crystal	space group	case	functional	result
(010)-oriented TiNiSi-type GeMnNi surface	-	3.6-Å-thick slab	HSE	theoretical E_gap 0.00 eV
(11-20)-oriented MgPbSe3Sn surface	P3m1, No. 156	10.3-Å-thick slab	HSE	theoretical E_gap 1.15 eV
GeHfN4Si	Cm, No. 8	neutral Si vacancy (4-fold site), simulation box of 28 atoms	HSE	theoretical maximum gap around the Fermi energy 1.133 eV; theoretical HOMO-LUMO energy gap ΔEHL 0.000 eV; total magnetization of the cell 2 μB; largest on-site spin moment 0.574 μB
MgGePAs	I212121	-	HSE	theoretical E_gap 1.99 eV